Within HSE06 hybrid DFT, an O vacancy in the near-interface region of SiO₂ on polar-face Al₀.₂₅Ga₀.₇₅N (1.4 Å into amorphous SiO₂ from interface 2 (N face, (0001̄), of Al₀.₂₅Ga₀.₇₅N), site bonded to 2 Si) (remark: one site in one model; a metastable level; not converged with the cell's size; this method missed its lab check) is found to have a Fermi level position above the Al₀.₂₅Ga₀.₇₅N VBM where the stable charge state changes between +2 and +1 of 2.55 eV, a conduction band minimum of Al₀.₂₅Ga₀.₇₅N minus the (+2/+1) charge transition level of 1.17 eV, a defect level (+2/+1) above EV of a-SiO₂ of 3.41 eV and a separation between the amorphous SiO₂ conduction-band edge and the +2/+1 trap level, EC − Et of 4.06 eV. Se substituted for the threefold N of a dangling bond backed by two Si and one Ga, near the interface of Si₃N₄ with the polar faces of Al₀.₂₅Ga₀.₇₅N (interface 1, a-Si₃N₄ on the metal face of Al₀.₂₅Ga₀.₇₅N(0001), 1.3 Å into the Si₃N₄) was studied in HISS (remark: one site in one model; a metastable level in HSE06; the defect moves or rebonds away from this site; the same calculation in HSE06 missed its lab check), where its Fermi level position above the Al₀.₂₅Ga₀.₇₅N VBM where the stable charge state changes between +2 and +1 equals 1.81 eV. vacant N site near the boundary between Al₂O₃ and Al₀.₂₅Ga₀.₇₅N(0001) (1.5 Å into the Al₀.₂₅Ga₀.₇₅N from its (0001) gallium-face interface with Al₂O₃ (interface 1)) was studied in TASK (remark: one site in one model; the defect moves or rebonds away from this site; includes a wider rearrangement of the stack; a lower state of another sort isn't counted; an unsure charge correction; the same calculation in HSE06 missed its lab check), where its Fermi level position above the Al₀.₂₅Ga₀.₇₅N VBM where the stable charge state changes between +3 and +1 equals 1.54 eV.